Si(100)-(2×1), with one Cl on each dimer atom, etch step (*Si)2(*SiCl)Si• + Br2(g) → (*Si)2(*SiCl)SiBr + Br(g) (the dangling bond taking Br from Br2), 1.18 nm² cell / r²SCAN+rVV10 (remark: this method missed its lab check on barriers; no saddle was found; semilocal DFT tends to lower or remove radicals' barriers) / activation energy from the initial state 0.00 eV / overall barrier including desorption (largest rise from any state to a later one) 0.35 eV
non-crystalline Al2O3 with 7.2 surface OH groups per square nanometer, reaction [C6H6N]* + Mo(PhEt)2 → [C6H6N]Mo(PhEt)* + PhEt (Mo(PhEt)2 = bis(ethylbenzene)molybdenum) at a full inhibitor layer of aniline (bound by aniline + OH* → C6H6N* + H2O; 4.5 per nm²), 1.11 nm² cell / optB88-vdW//r²SCAN+rVV10 (remark: not checked against measurements; crowded by its periodic images; from a constrained structure, not a true saddle; one patch of a glass that a learned potential made; the slab has a lower form) / transition-state energy relative to the adsorbed state 4.25 eV
α-cristobalite SiO2(101) terminated by 4.9 non-geminal single silanol groups per nm², reaction O-H* + InMe3 → O-InMe2* + CH4 (first ligand exchange), 1.63 nm² cell / ωB97M-V//r²SCAN+rVV10 with a CCSD(T) cluster correction (remark: r2SCAN+rVV10 missed its lab check on barriers) / forward reaction barrier from the adsorbed state 0.75 eV / ΔE_TS with reactants at infinite separation as reference -0.10 eV / reverse barrier from the adsorbed products 1.95 eV / overall energy barrier including desorption (largest rise from any state to a later one) 0.75 eV
OH- and NH-terminated β-Si3N4(0001) (6.0 OH/nm², 6.0 NH/nm²), reaction C4H12NOSi* + H* → C4H13NOSi at a full inhibitor layer of bis(dimethylamino)dimethylsilane (bound by SiMe2(NMe2)2 + H* → SiC4H12N* + C2H7N; 2.0 per nm²), 1.50 nm² cell / ωB97M-V//r²SCAN+rVV10 (remark: r2SCAN+rVV10 missed its lab check on layers' densities and losses; the products lie above the transition state; the slab has a lower form) / activation energy E_a 2.73 eV
clean Si(001)-2×1 with its top two layers of Ge, reaction GeH4(g) → GeH3* + H* (dissociative adsorption) at the two atoms of one dimer (bare Ge and bare Ge), 2.36 nm² cell / rev-vdW-DF2//r²SCAN+rVV10 (remark: r2SCAN+rVV10 missed its lab check on barriers) / forward reaction barrier from the adsorbed state 0.76 eV / ΔE_TS with reactants at infinite separation as reference 0.46 eV / activation energy of the reverse reaction 1.77 eV / overall reaction barrier, maximum energy rise from any state to a subsequent state 0.76 eV
non-crystalline HfO2 with 6.7 surface OH groups per square nanometer, reaction O-H* + Hf(NMe2)4 → O-Hf(NMe2)3* + HNMe2 (Hf(NMe2)4 = tetrakis(dimethylamido)hafnium) at a full inhibitor layer of 1,3-dimethylimidazol-2-ylidene (bound by IMe + H* → C5H9N2*; 0.8 per nm²), 1.19 nm² cell / HSE06-D3(BJ)//r²SCAN+rVV10 (remark: not checked against measurements; crowded by its periodic images; one patch of a glass that a learned potential made) / transition-state energy relative to the adsorbed state 0.15 eV